DFT results

β-Si$_3$N$_4$(0001) with 6.0 OH/nm² and 6.0 NH/nm², tetraisopropoxohafnium adsorbed, 1.50 nm² cell / transition-state theory on rev-vdW-DF2//r²SCAN+rVV10 (remark: not checked against measurements; the slab has a lower form) / Arrhenius E$_{des}$ for intact molecular desorption at 250 °C 1.33 eV / base-10 logarithm of the rate constant for desorption of the intact molecule in s⁻¹ at 150 °C 5.8 / base-10 logarithm of the rate constant for desorption of the intact molecule in s⁻¹ at 250 °C 8.9 / base-10 logarithm of the rate constant for desorption of the intact molecule in s⁻¹ at 350 °C 10.9 / base-10 logarithm of the rate constant for desorption of the intact molecule in s⁻¹ at 450 °C 12.4
amorphous SiO2 with 4.1 OH per nm², bis(tert-butylimido)bis(dimethylamido)molybdenum adsorbed on a full inhibitor layer of trimethoxy(propyl)silane (bound by Si(nPr)(OMe)3 + H* → SiC5H13O2* + CH4O; 2.8 per nm²), less one molecule per cell,, 1.45 nm² cell / transition-state theory on HSE06-D3(BJ)//r²SCAN+rVV10 (remark: not checked against measurements; one patch of a glass that a learned potential made; the slab has a lower form; with estimated vibrations) / Arrhenius E$_{des}$ for intact molecular desorption at 250 °C 0.89 eV / base-10 logarithm of the rate constant for desorption of the intact molecule in s⁻¹ at 150 °C 9.1 / base-10 logarithm of the rate constant for desorption of the intact molecule in s⁻¹ at 250 °C 11.2 / base-10 logarithm of the rate constant for desorption of the intact molecule in s⁻¹ at 350 °C 12.5
pristine Ru(0001), bis(ethylcyclopentadienyl)ruthenium adsorbed on a full inhibitor layer of thiophene (bound by thiophene → C4H4S*; 2.5 per nm²), 1.57 nm² cell / transition-state theory on r²SCAN+rVV10 (remark: not checked against measurements; with estimated vibrations) / Arrhenius E$_{des}$ for intact molecular desorption at 250 °C 0.92 eV / log10 of the desorption prefactor of the molecularly adsorbed species in s⁻¹ at 250 °C 18.2 / base-10 logarithm of the rate constant for desorption of the intact molecule in s⁻¹ at 150 °C 7.3 / base-10 logarithm of the rate constant for desorption of the intact molecule in s⁻¹ at 250 °C 9.4 / base-10 logarithm of the rate constant for desorption of the intact molecule in s⁻¹ at 350 °C 10.8
pristine W(110), WCl5 adsorbed on a full inhibitor layer of aniline (bound by aniline → C6H6N* + ½ H2; 2.0 per nm²), 1.48 nm² cell / transition-state theory on rev-vdW-DF2//r²SCAN+rVV10 (remark: not checked against measurements; the inhibitors move aside, over an unknown barrier; with estimated vibrations) / Arrhenius E$_{des}$ for intact molecular desorption at 400 °C 3.99 eV / base-10 logarithm of the rate constant for desorption of the intact molecule in s⁻¹ at 250 °C -20.9 / base-10 logarithm of the rate constant for desorption of the intact molecule in s⁻¹ at 400 °C -12.3 / base-10 logarithm of the rate constant for desorption of the intact molecule in s⁻¹ at 550 °C -6.9
a-Al$_2$O$_3$ surface covered with fluorine at 7.2 atoms/nm², MoF6 adsorbed, 1.11 nm² cell / transition-state theory on HSE06-D3(BJ)//r²SCAN+rVV10 (remark: not checked against measurements; a lower, reacted state exists; includes a rearrangement of the surface; one patch of a glass that a learned potential made; the slab has a lower form) / Arrhenius E$_{des}$ for intact molecular desorption at 250 °C 1.91 eV / base-10 logarithm of the rate constant for desorption of the intact molecule in s⁻¹ at 150 °C -4.8 / base-10 logarithm of the rate constant for desorption of the intact molecule in s⁻¹ at 250 °C -0.4 / base-10 logarithm of the rate constant for desorption of the intact molecule in s⁻¹ at 350 °C 2.5 / base-10 logarithm of the rate constant for desorption of the intact molecule in s⁻¹ at 450 °C 4.6
amorphous Ta2O5 with 4.7 OH per nm², bis(ethylcyclopentadienyl)ruthenium adsorbed on a full inhibitor layer of butylphosphonic acid (bound by BuPO3H2 + OH* → PC4H10O3* + H2O; 4.7 per nm²), 1.27 nm² cell / transition-state theory on r²SCAN+rVV10 (remark: not checked against measurements; one patch of a glass that a learned potential made; the slab has a lower form; with estimated vibrations) / Arrhenius E$_{des}$ for intact molecular desorption at 250 °C 0.61 eV / log10 of the desorption prefactor of the molecularly adsorbed species in s⁻¹ at 250 °C 18.2 / base-10 logarithm of the rate constant for desorption of the intact molecule in s⁻¹ at 150 °C 10.9 / base-10 logarithm of the rate constant for desorption of the intact molecule in s⁻¹ at 250 °C 12.3
pristine Mo(110), chlorotrimethylsilane adsorbed, 1.12 nm² cell / transition-state theory on rev-vdW-DF2//r²SCAN+rVV10 (remark: this method missed its lab check on desorption) / Arrhenius E$_{des}$ for intact molecular desorption at 250 °C 0.59 eV / base-10 logarithm of the rate constant for desorption of the intact molecule in s⁻¹ at 150 °C 8.7 / base-10 logarithm of the rate constant for desorption of the intact molecule in s⁻¹ at 250 °C 10.0 / base-10 logarithm of the rate constant for desorption of the intact molecule in s⁻¹ at 350 °C 10.9 / base-10 logarithm of the rate constant for desorption of the intact molecule in s⁻¹ at 450 °C 11.6
bare TiN(100), butanethiol adsorbed, 1.16 nm² cell / transition-state theory on optB88-vdW//r²SCAN+rVV10 (remark: not checked against measurements) / Arrhenius E$_{des}$ for intact molecular desorption at 250 °C 0.98 eV / base-10 logarithm of the rate constant for desorption of the intact molecule in s⁻¹ at 150 °C 5.9 / base-10 logarithm of the rate constant for desorption of the intact molecule in s⁻¹ at 250 °C 8.2 / base-10 logarithm of the rate constant for desorption of the intact molecule in s⁻¹ at 350 °C 9.7 / base-10 logarithm of the rate constant for desorption of the intact molecule in s⁻¹ at 450 °C 10.7
OH-terminated amorphous HfO$_2$ (6.7 OH nm⁻²), HfI4 adsorbed, 1.19 nm² cell / transition-state theory on rev-vdW-DF2//r²SCAN+rVV10 (remark: not checked against measurements; one patch of a glass that a learned potential made) / Arrhenius E$_{des}$ for intact molecular desorption at 250 °C 2.28 eV / base-10 logarithm of the rate constant for desorption of the intact molecule in s⁻¹ at 150 °C -9.0 / base-10 logarithm of the rate constant for desorption of the intact molecule in s⁻¹ at 250 °C -3.8 / base-10 logarithm of the rate constant for desorption of the intact molecule in s⁻¹ at 350 °C -0.3 / base-10 logarithm of the rate constant for desorption of the intact molecule in s⁻¹ at 450 °C 2.3